DFT results

Sc2SbSe (P4/mmm); PBEsol; elastic Debye temperature θD 340.5 K
NaRbAsH (P3m1); PBEsol; elastic Debye temperature θD 201.5 K
Sr2AsCl (R-3m); PBEsol+D3; elastic Debye temperature θD 242.1 K
ScGa3Al4N8 (P3m1); PBEsol; elastic Debye temperature θD 675.6 K
Ag2SrSe2 (P-3m1); LDA; elastic Debye temperature θD 200.6 K
K2FrI2Cl (Cm); PBEsol; elastic Debye temperature θD 118.0 K
InMnAgSe3 (P1); PET-OMat-S (machine-learned potential); elastic Debye temperature θD 170.3 K
Pt4Ti2HfAs4 (I-42m); PBEsol; elastic Debye temperature θD 246.6 K